Simulation summary

Within DFT-r2SCAN, tetragonal BaGa3In in #107 is found to have a density of 6.248 g/cm³, a mean distance to the nearest neighbour of 2.863 Å, a lattice constant a of 4.723 Å, a lattice constant c of 10.99 Å and a mean distance from the In site to its 5 nearest neighbours of 2.786 Å.

TaZr2Si3C6 in P3m1 was studied in DFT-r2SCAN, where its density equals 5.564 g/cm³, its mean distance to the nearest neighbour equals 1.974 Å, its lattice constant a equals 3.275 Å, its lattice constant c equals 16.70 Å and its mean distance from the Zr site to its 4 nearest neighbours equals 2.151 Å.

Within DFT-r2SCAN, orthorhombic KNaCa2Cl2Br4 in #38 is found to have a density of 3.016 g/cm³, a mean distance to the nearest neighbour of 2.850 Å, a lattice constant a of 10.13 Å, a lattice constant b of 4.211 Å, a lattice constant c of 13.75 Å and a mean distance from K to its 8 nearest neighbours of 3.341 Å.

Within r2SCAN+D3(BJ), rhombohedral BiAs3S2Te4 in #160 is found to have a density of 6.329 g/cm³, a mean distance to the nearest neighbour of 2.786 Å, a lattice constant a of 4.007 Å, a lattice constant c of 57.06 Å and a mean distance from the As site to its first shell of neighbours of 2.850 Å.